{"formula": "half-Heusler SnAlLi", "xc": "r²SCAN shifted to the HSE06 gap", "direct absorption at 589 nm [per μm]": 59, "efficiency of an ideal solar cell 0.5 μm thick by direct absorption [%]": 3.6}